{"compound": "amorphous HfO2 film surface with an areal OH density of 6.7/nm²", "system": "reaction O-H* + SiMe2(C2H4CF3)(NMe2) → O-SiMe2(C2H4CF3)* + HNMe2 (SiMe2(C2H4CF3)(NMe2) = (dimethylamino)dimethyl(3,3,3-trifluoropropyl)silane), 1.19 nm² supercell", "method": "rev-vdW-DF2//r²SCAN+rVV10", "remark": "not checked against measurements; one patch of a glass that a learned potential made", "reaction energy to the fully separated products, referenced to the separated reactants [eV]": -1.15}